Relaxed structures from a DFT study of these cases:
- the reaction Al(PMe3)* + PMe3(g) → Al(PMe3)2* at a top Al atom (originally bonded to 5 F) on α-AlF3(11-20)
- the reaction Al(PMe3)2* + 3 F* → Al vacancy + AlF3(PMe3)2(g) at a top Al atom (originally bonded to 5 F) on α-AlF3(11-20)
- the reaction Al* + 3 F* → Al vacancy + AlF3(g) at a top Al atom (originally bonded to 5 F) on α-AlF3(11-20)
- the reaction Al* + 3 F* + 2 PMe3(g) → Al vacancy + AlF3(PMe3)2(g) at a top Al atom (originally bonded to 5 F) on α-AlF3(11-20)
- the vacancy left by removing a top Al atom (originally bonded to 5 F) and 3 F on α-AlF3(11-20)
- the etch reaction AlF3(s) + 2 PMe3(g) → AlF3(PMe3)2(g) of bulk AlF3 (R-3c)
- a top Al atom (originally bonded to 5 F) carrying 1 PMe3 on α-AlF3(11-20)
- a top Al atom (originally bonded to 5 F) carrying 2 PMe3 on α-AlF3(11-20)

They can include metastable forms and reference structures, such as a clean host or a free molecule. Learned potentials proposed many of the starting structures, and made any amorphous part.

A slab (Al32C6F96H18P2), relaxed in r2SCAN+rVV10 with the first 20 atoms held:
154
Lattice="11.8504 0 0 4.3882 11.694 0 0 0 30" pbc="T T F"
F 0.965 1.328 6.005
F 8.915 1.521 6.021
F 5.028 4.251 6.005
F 12.96 4.435 6.013
F 9.062 7.156 6.022
F 5.164 7.356 6.008
F 13.143 10.1 6.006
F 9.213 10.267 6
F 6.961 2.878 6.901
F 11.018 5.801 6.902
F 15.077 8.724 6.902
F 7.287 11.648 6.902
Al 1.901 1.391 7.354
Al 7.961 1.445 7.357
Al 5.964 4.315 7.354
Al 12.016 4.366 7.356
Al 10.017 7.234 7.358
Al 4.225 7.288 7.354
Al 8.283 10.21 7.353
Al 14.081 10.161 7.354
F 12.878 2.875 7.973
F 5.093 5.803 7.97
F 9.162 8.728 7.974
F 13.207 11.646 7.975
F 6.483 0.76 8.096
F 3.365 2.076 8.122
F 11.492 7.916 8.112
F 6.823 9.52 8.142
F 15.541 10.845 8.144
F 10.56 3.696 8.159
F 7.416 4.982 8.156
F 2.766 6.623 8.155
F 5.378 3.421 8.748
F 1.324 0.495 8.752
F 8.552 2.331 8.763
F 12.6 5.254 8.761
F 9.412 6.349 8.76
F 4.798 8.179 8.764
F 13.51 9.268 8.758
F 8.864 11.102 8.752
F 3.069 4.355 9.219
F 11.196 10.193 9.202
F 10.859 1.42 9.258
F 7.095 7.247 9.266
Al 12.08 8.704 9.639
Al 10.293 11.679 9.63
Al 3.953 2.862 9.658
Al 9.973 2.909 9.688
Al 7.989 5.761 9.691
Al 14.019 5.823 9.678
Al 6.213 8.736 9.687
Al 16.153 11.635 9.682
F 4.933 1.416 10.106
F 8.987 4.338 10.14
F 13.033 7.263 10.12
F 5.264 10.188 10.139
F 7.311 0.623 10.523
F 10.67 8.088 10.543
F 2.549 2.257 10.568
F 11.353 3.517 10.648
F 6.611 5.148 10.648
F 7.643 9.363 10.565
F 14.746 10.981 10.58
F 3.527 6.447 10.655
F 0.567 0.791 11.144
F 4.571 3.706 11.123
F 12.688 9.536 11.14
F 9.708 10.817 11.118
F 9.331 2.066 11.166
F 13.409 4.977 11.156
F 8.647 6.614 11.15
F 5.55 7.912 11.179
F 6.976 2.907 11.634
F 11.044 5.797 11.565
F 7.358 11.686 11.588
F 15.015 8.681 11.693
Al 7.892 1.427 12.018
Al 10.084 7.239 12.005
Al 8.293 10.219 12.016
Al 14.093 10.17 12.05
Al 1.995 1.441 12.086
Al 5.922 4.275 12.138
Al 12.022 4.387 12.113
Al 4.15 7.259 12.147
F 13.18 11.64 12.448
F 12.899 2.905 12.536
F 5.053 5.789 12.532
F 9.174 8.707 12.466
F 6.445 0.863 12.904
F 6.858 9.65 12.917
F 3.368 2.06 12.998
F 11.498 7.805 12.972
F 15.515 10.742 12.964
F 10.609 3.818 13.108
F 7.296 4.967 13.089
F 2.853 6.676 13.249
F 1.355 0.556 13.511
F 9.563 6.382 13.503
F 8.474 2.108 13.58
F 5.3 3.466 13.578
F 12.59 5.271 13.584
F 4.849 8.102 13.623
F 13.506 9.457 13.616
F 8.848 10.935 13.574
F 11.146 10.182 13.665
F 10.89 1.433 13.753
F 7.221 7.317 13.804
F 2.974 4.367 14.24
Al 6.318 8.813 14.341
Al 12.037 8.778 14.332
Al 16.157 11.647 14.331
Al 10.298 11.673 14.324
Al 9.877 2.805 14.361
Al 8.146 5.841 14.368
Al 3.826 2.759 14.694
Al 13.94 5.821 14.737
H 5.518 6.119 14.738
F 8.791 4.196 14.758
F 5.307 10.226 14.796
F 4.848 1.247 14.894
F 13.097 7.447 14.933
F 2.377 2.133 15.339
H 10.706 5.136 15.309
F 6.981 0.029 15.586
F 11.128 8.744 15.721
F 15.233 11.512 15.696
C 5.52 6.138 15.822
F 7.126 8.892 15.78
F 10.479 2.679 15.892
F 8.241 6.316 15.945
H 3.647 8.816 15.9
F 4.52 3.475 16.07
H 5.805 5.148 16.173
H 6.209 6.878 16.222
C 10.849 5.488 16.32
H 10.605 6.548 16.346
P 3.85 6.446 16.42
P 12.581 5.307 16.762
C 3.774 8.225 16.806
H 12.531 2.93 16.978
H 10.187 4.944 16.989
H 4.679 8.555 17.319
H 14.761 8.43 17.439
H 12.357 7.576 17.518
C 12.802 3.745 17.646
H 1.997 3.613 17.922
H 4.233 4.584 17.862
C 4.029 5.636 18.049
C 12.61 6.64 18.018
H 12.167 3.72 18.533
H 4.899 6.092 18.527
H 13.539 6.759 18.562
H 3.177 5.736 18.71
H 11.815 6.417 18.733

A slab (Al32C6F96H18P2), relaxed in r2SCAN+rVV10 with the first 20 atoms held:
154
Lattice="11.8504 0 0 4.3882 11.694 0 0 0 30" pbc="T T F"
F 0.965 1.328 6.005
F 8.915 1.521 6.021
F 5.028 4.251 6.005
F 12.96 4.435 6.013
F 9.062 7.156 6.022
F 5.164 7.356 6.008
F 13.143 10.1 6.006
F 9.213 10.267 6
F 6.961 2.878 6.901
F 11.018 5.801 6.902
F 15.077 8.724 6.902
F 7.287 11.648 6.902
Al 1.901 1.391 7.354
Al 7.961 1.445 7.357
Al 5.964 4.315 7.354
Al 12.016 4.366 7.356
Al 10.017 7.234 7.358
Al 4.225 7.288 7.354
Al 8.283 10.21 7.353
Al 14.081 10.161 7.354
F 12.88 2.877 7.973
F 5.096 5.802 7.97
F 9.157 8.726 7.973
F 13.205 11.646 7.976
F 6.482 0.76 8.101
F 7.424 4.994 8.137
F 11.487 7.917 8.134
F 15.544 10.847 8.119
F 3.357 2.066 8.152
F 10.556 3.703 8.159
F 2.772 6.611 8.164
F 6.823 9.53 8.15
F 1.314 0.491 8.739
F 8.537 2.339 8.763
F 5.373 3.427 8.76
F 12.601 5.249 8.763
F 9.435 6.347 8.761
F 4.8 8.175 8.765
F 13.516 9.262 8.752
F 8.865 11.099 8.755
F 10.839 1.423 9.222
F 11.2 10.193 9.214
F 3.069 4.342 9.255
F 7.112 7.265 9.253
Al 10.293 11.669 9.636
Al 3.953 2.85 9.679
Al 9.963 2.907 9.68
Al 8.01 5.782 9.666
Al 14.01 5.817 9.69
Al 6.209 8.744 9.692
Al 12.101 8.716 9.665
Al 16.13 11.631 9.659
F 4.938 1.412 10.116
F 8.975 4.342 10.134
F 13.037 7.258 10.13
F 5.253 10.191 10.132
F 7.309 0.623 10.523
F 2.575 2.256 10.642
F 6.602 5.171 10.588
F 10.684 8.1 10.562
F 7.626 9.371 10.592
F 14.731 10.991 10.557
F 11.332 3.514 10.653
F 3.525 6.432 10.662
F 0.536 0.82 11.082
F 8.653 6.628 11.139
F 12.732 9.548 11.144
F 9.697 10.816 11.131
F 9.328 2.067 11.16
F 4.59 3.68 11.167
F 13.385 4.964 11.163
F 5.559 7.897 11.177
F 2.983 0.004 11.612
F 6.977 2.913 11.613
F 11.032 5.795 11.579
F 15.046 8.686 11.68
Al 7.901 1.418 12.012
Al 10.09 7.253 12.013
Al 8.281 10.218 12.043
Al 1.904 1.386 12.093
Al 5.988 4.329 12.059
Al 11.987 4.371 12.122
Al 4.143 7.262 12.141
Al 14.16 10.204 12.093
F 12.865 2.89 12.546
F 5.052 5.773 12.511
F 9.179 8.717 12.48
F 13.17 11.643 12.463
F 6.432 0.867 12.895
F 15.555 10.81 12.944
F 7.325 5.019 13.022
F 11.5 7.804 12.993
F 6.876 9.649 12.982
F 3.256 2.032 13.144
F 10.583 3.829 13.154
F 2.85 6.63 13.242
F 1.297 0.494 13.442
F 9.556 6.406 13.503
F 8.404 2.146 13.567
F 5.39 3.523 13.602
F 12.596 5.245 13.586
F 4.831 8.049 13.629
F 13.535 9.375 13.576
F 8.866 10.941 13.606
F 11.204 10.202 13.686
F 10.812 1.467 13.828
F 7.19 7.323 13.826
F 2.968 4.291 14.18
Al 12.083 8.77 14.346
Al 10.33 11.653 14.318
Al 9.804 2.797 14.4
Al 8.14 5.883 14.368
Al 6.246 8.821 14.382
Al 4.024 2.845 14.503
Al 11.706 0.006 14.582
F 8.719 4.232 14.741
Al 13.931 5.795 14.728
H 5.536 5.946 14.695
F 4.887 1.321 14.835
F 5.245 10.18 14.827
F 13.094 7.395 14.969
H 10.732 5.155 15.203
F 14.705 11.073 15.326
F 6.874 0.041 15.672
F 11.145 8.741 15.715
F 0.645 0.899 15.785
C 5.487 5.889 15.778
H 3.648 8.789 15.794
F 8.274 6.355 15.948
F 6.928 8.716 15.886
F 10.155 2.639 16.002
F 3.915 3.191 16.134
H 5.608 4.851 16.091
C 10.89 5.456 16.229
H 6.26 6.494 16.248
H 10.757 6.537 16.283
P 3.86 6.416 16.363
H 12.477 2.66 16.667
P 12.579 5.088 16.716
C 3.863 8.202 16.685
H 10.166 4.965 16.874
H 4.807 8.532 17.121
C 12.67 3.429 17.415
H 14.905 8.408 17.389
H 1.82 3.267 17.817
H 12.915 7.211 17.892
H 3.683 4.662 18.047
C 3.972 5.711 18.044
H 11.926 3.33 18.208
C 12.663 6.189 18.176
H 5.02 5.783 18.342
H 11.663 6.203 18.612
H 3.379 6.281 18.75
H 13.355 5.818 18.923

A slab (Al32C6F96H18P2), relaxed in r2SCAN+rVV10 with the first 20 atoms held:
154
Lattice="11.8504 0 0 4.3882 11.694 0 0 0 30" pbc="T T F"
F 0.965 1.328 6.005
F 8.915 1.521 6.021
F 5.028 4.251 6.005
F 12.96 4.435 6.013
F 9.062 7.156 6.022
F 5.164 7.356 6.008
F 13.143 10.1 6.006
F 9.213 10.267 6
F 6.961 2.878 6.901
F 11.018 5.801 6.902
F 15.077 8.724 6.902
F 7.287 11.648 6.902
Al 1.901 1.391 7.354
Al 7.961 1.445 7.357
Al 5.964 4.315 7.354
Al 12.016 4.366 7.356
Al 10.017 7.234 7.358
Al 4.225 7.288 7.354
Al 8.283 10.21 7.353
Al 14.081 10.161 7.354
F 12.888 2.878 7.973
F 5.096 5.802 7.97
F 9.157 8.725 7.974
F 13.21 11.645 7.974
F 6.493 0.778 8.128
F 3.362 2.072 8.148
F 10.55 3.672 8.107
F 7.422 4.99 8.144
F 11.496 7.935 8.093
F 2.777 6.619 8.179
F 6.826 9.523 8.154
F 15.545 10.825 8.151
F 8.545 2.338 8.746
F 12.6 5.261 8.75
F 1.322 0.497 8.762
F 5.381 3.434 8.764
F 9.432 6.35 8.762
F 4.797 8.177 8.764
F 13.516 9.271 8.76
F 8.881 11.105 8.752
F 10.857 1.388 9.224
F 11.204 10.213 9.213
F 3.068 4.347 9.255
F 7.097 7.246 9.269
Al 12.082 8.716 9.633
Al 3.963 2.866 9.679
Al 9.979 2.892 9.653
Al 8.016 5.764 9.671
Al 13.999 5.818 9.696
Al 6.205 8.727 9.698
Al 16.143 11.617 9.682
Al 10.304 11.691 9.657
F 4.932 1.423 10.124
F 8.998 4.333 10.116
F 13.024 7.27 10.119
F 5.269 10.185 10.144
F 11.4 3.5 10.523
F 10.641 8.105 10.483
F 7.291 0.619 10.605
F 2.58 2.238 10.617
F 6.638 5.154 10.632
F 7.629 9.37 10.578
F 14.769 10.948 10.624
F 3.508 6.415 10.693
F 9.341 2.021 11.088
F 8.63 6.624 11.145
F 12.687 9.553 11.139
F 9.683 10.844 11.141
F 0.546 0.762 11.168
F 4.596 3.7 11.173
F 13.365 4.971 11.15
F 5.509 7.907 11.184
F 11.001 5.79 11.471
F 6.947 2.889 11.624
F 7.328 11.684 11.67
F 14.959 8.624 11.758
Al 10.096 7.243 11.95
Al 8.287 10.204 12.03
Al 1.934 1.434 12.092
Al 7.961 1.465 12.077
Al 6.013 4.315 12.099
Al 11.927 4.347 12.061
Al 14.08 10.155 12.097
Al 4.115 7.217 12.185
F 9.215 8.726 12.444
F 12.885 2.903 12.491
F 5.11 5.784 12.525
F 13.204 11.642 12.492
F 11.564 7.82 12.82
F 10.515 3.703 12.86
F 6.899 9.576 12.949
F 15.513 10.65 13.049
F 6.532 0.895 13.055
F 3.292 2.069 13.113
F 7.365 4.909 13.144
F 2.867 6.542 13.321
F 8.548 2.306 13.479
F 12.484 5.289 13.505
F 9.619 6.482 13.493
F 1.371 0.642 13.614
F 5.334 3.564 13.629
F 4.841 8.038 13.64
F 8.834 10.939 13.597
F 10.8 1.264 13.74
F 13.464 9.424 13.656
F 11.18 10.206 13.689
F 7.232 7.26 13.829
F 2.783 4.201 14.303
Al 11.956 8.7 14.277
Al 8.267 5.829 14.382
Al 6.308 8.732 14.36
Al 10.271 11.627 14.372
Al 16.17 11.633 14.376
Al 10.06 2.791 14.491
Al 4 2.868 14.532
H 5.37 5.959 14.747
F 5.361 10.197 14.736
F 4.841 1.321 14.841
F 9.165 4.376 14.759
Al 13.699 5.718 14.758
F 13.02 7.404 14.924
F 11.634 3.215 15.058
F 10.826 8.454 15.467
H 3.5 8.662 15.586
C 5.317 5.919 15.83
F 9.382 2.091 15.86
F 6.93 8.706 15.89
F 10.93 11.421 15.864
F 15.663 11.677 15.941
F 8.114 6.246 15.976
F 3.999 3.198 16.17
H 5.518 4.9 16.157
H 6.067 6.573 16.272
P 3.676 6.387 16.421
C 3.712 8.207 16.552
P 12.356 5.163 16.849
H 9.959 5.594 16.784
H 10.298 3.849 16.935
H 4.686 8.547 16.907
C 10.609 4.846 17.228
H 14.8 8.56 17.246
H 12.655 2.88 17.363
H 11.678 7.337 17.539
H 2.348 3.703 17.573
C 13.131 3.783 17.747
H 13.413 7.231 17.764
C 12.486 6.682 17.871
H 4.118 4.78 18.158
C 3.867 5.839 18.153
H 10.53 4.936 18.315
H 4.705 6.401 18.57
H 12.925 3.866 18.816
H 2.985 6.007 18.762
H 12.334 6.441 18.925
